ZrTaC2 in R-3m, (10-10) surface, 3.7 Å film | DFT-PBEsol | nearest-neighbor distance averaged over all atoms 2.123 angstrom | vertical distance between the film's topmost and bottommost nuclei 2.422 angstrom | shortest interatomic distance 2.056 angstrom